Simulation summary

Formula & Case & Theory & Remark & Quadrupole coupling C_Q of ¹⁷O [MHz] \\
\hline
amorphous InGaZnO4 generated with a cooling rate of 270 K/ps & O atom (bonded to 1 In, 1 Ga and 2 Zn; 3.76 Å from the defect) at an O vacancy holding one H (charge +1; as H on metal; the missing O was bonded to 2 In and 1 Ga; nearest metals Ga at 1.9 Å, In at 2.1 Å, In at 2.5 Å, Ga at 3.5 Å and In at 3.5 Å) & HSE06 on r2SCAN geometries & such values missed their lab check; a learned potential made the glass & -2.17 \\